The (375) surface of CoSi2 (fluorite structure, unreconstructed, terrace ending in a whole Si-Co-Si layer, vicinal to (111), third lowest-energy edge termination in PBEsol at midway chemical potentials, whose least coordinated atom is Co with 4 neighbours, with 1 fewer Si atom per period than the crystal and its terraces would have) was studied in r2SCAN+rVV10 on rescaled PBEsol geometries (remark: not checked against measurements), where its specific surface energy (chemical potentials midway between the pure elements' limits) equals 2.4 J/m^2.